Simulation summary

When C12H10N2NiO4 (C2/c) is calculated with r2SCAN+rVV10, the mean Bader basin volume V_Bader of N is 13.1 Å³, the mean Bader basin volume V_Bader of H is 6.4 Å³, the mean Bader basin volume V_Bader of Ni is 8.8 Å³, the mean Bader basin volume V_Bader of C is 10.4 Å³ and the mean Bader basin volume V_Bader of O is 15.6 Å³.
We ran DFT-r2SCAN on BaRh2O4 (Pmmn) and found that its mean Bader basin volume V_Bader of Ba is 26.2 Å³, its mean Bader basin volume V_Bader of Rh is 12.3 Å³ and its mean Bader basin volume V_Bader of O is 12.4 Å³.
We ran DFT-r2SCAN on Sc4Bi2O (scandium bismuth oxide) (No. 139) and found that its mean Bader basin volume V_Bader of Sc is 13.1 Å³, its mean Bader basin volume V_Bader of Bi is 41.0 Å³ and its mean Bader basin volume V_Bader of O is 13.4 Å³.
We ran DFT-r2SCAN on ScIr6Ga5 intermetallic (No. 71) and found that its mean Bader basin volume V_Bader of Sc is 8.7 Å³, its mean Bader basin volume V_Bader of Ir is 18.6 Å³ and its mean Bader basin volume V_Bader of Ga is 10.1 Å³.